First-principles data

HSE run on lanthanum copper oxysulfide (11-20) (#187), 6.0-Å-thick slab finished: EA = 1.60 eV